r²SCAN+rVV10 gives the (100) surface of cubic ordered In₀.₈₇₅Al₀.₁₂₅P [F4̄3m] (terminated by a half layer of In, with 4 P beneath) an outward shift δz of outer In atoms with respect to mid-slab of -1.12 Å. r2SCAN gives the (10-2) surface of CuTi2O2(PO4)2 [P21/c] (ending in O over Ti) an outward shift δz of outer O atoms with respect to mid-slab of -0.02 Å. r2SCAN gives the (100) surface of sulvanite-type Cu₃TaS₄ [P4̄3m] (terminated by a half layer of Cu, with 2 S beneath) an outward shift δz of outer Cu atoms with respect to mid-slab of -0.28 Å. r²SCAN+U gives the (001) surface of monoclinic Ca₂MnTa₂O₈ [C2/c] (terminated by a half layer of O, with a half layer of O, a half layer of O and O beneath) an outward shift δz of outer O atoms with respect to mid-slab of -0.54 Å.